Calculated properties

[r2SCAN ΔSCF on r2SCAN+rVV10 geometries] OH/H-terminated Ge(100)-(2×1) (one of each per dimer, all OH on the same side of the dimer row), surface Ge atom (bonded to 3 Ge, and to N of the adsorbate; 1.6 Å below the adsorbate-free surface's top heavy atom) beside reacted Hf(NMe2)4 (turned into C8H26HfN4O (with H2O from the slab, on Ge and O)), 0.78 nm⁻² coverage (remark: its lab check passed, but had no case like this; a 3p hole stands in for the 3d one; other products may be lower): Ge 3d5/2 binding energy (referenced to the vacuum level of the adsorbate-free surface, calibrated to one measured line) = 34.27 eV, ΔBE(Ge 3d5/2) vs. the substrate peak = 0.43 eV, initial-state part of BE(Ge 3d5/2) − BE(substrate Ge 3d5/2) = 0.28 eV, ΔBE_final(Ge 3d5/2) vs. substrate peak = 0.15 eV
[HISS] wurtzite AlN (P63mc), interstitial Al, net spin 0 μB at charge +3 and 1 μB at charge +2, in a metastable form at charge +2 (remark: one charge is never the lowest (negative U); such values missed their lab check): vertical emission energy for radiative capture of an electron by the defect in charge state +3 = 0.69 eV, vertical photoionization energy for electron emission from charge state +2 = 4.15 eV, vertical luminescence energy for valence-band hole capture, initial defect charge +2 = 2.47 eV, Franck-Condon photoionization energy for hole release from charge +3 = 5.93 eV